Computed values

Formula	System	Functional	Remark	C_Q (e²qQ/h) of ⁶⁷Zn [MHz]
InGaZnO₄ with an amorphous structure	Zn atom (bonded to 4 O; to 5 O without the defect; 3.74 Å from the defect) at an O vacancy holding one H (charge -1; as H on metal; the missing O was bonded to 2 In, 1 Ga and 1 Zn; nearest metals In at 1.6 Å, In at 2.0 Å, Zn at 2.2 Å, Ga at 3.3 Å and Ga at 3.4 Å)	HSE06 on r²SCAN geometries	such values missed their lab check; a learned potential made the glass; metals trap two of the electrons, and in HSE06 such forms are almost never as stable as charge +1; the sign means little, as η is near 1	18.3